Computed values

* Ta6IrSn in Pm-3: DFT (r2SCAN) CIE 1976 lightness 84, CIE a* 1, CIE b* 7, C*_ab 7
* Na2LiCe3S6 in C2/m, no. 12: DFT (r2SCAN) saturation magnetization 0.12 T
* Nb2BP in P63/mmc, no. 194: DFT (r2SCAN) interband ε_2 at 3 eV 16, interband ε_2 at 5 eV 14
* LaAlSe2 in Pm, no. 6: DFT (r2SCAN) elastic stiffness C46 0.3 GPa